r2SCAN on HSE06 geometries predicts that the (Hf_Al + Hf_Al) complex in corundum (alumina) (charge +1, spin 1/2, about D3 symmetry, nucleus: Al with 6 O at 1.83 to 2.00 Å, 3.51 Å from the atom with the most spin, mean of 6 alike) (remark: the isotropic part lacks core polarization) has an isotropic hyperfine parameter a for ²⁷Al of 2.05 MHz and a ²⁷Al dipolar hyperfine coupling b (A_∥ = a_iso + 2b) of 0.37 MHz.
HSE06 predicts that the (Sc_Al + Li_Al) complex in aluminum nitride (charge -1, spin 1/2, about Cs symmetry, nucleus: Al with 4 N at 1.85 to 1.91 Å, 1.85 Å from the atom with the most spin, mean of 2 alike) (remark: the isotropic part lacks core polarization) has an isotropic hyperfine parameter a for ²⁷Al of -25.4 MHz and a ²⁷Al dipolar hyperfine coupling b (A_∥ = a_iso + 2b) of 1.08 MHz.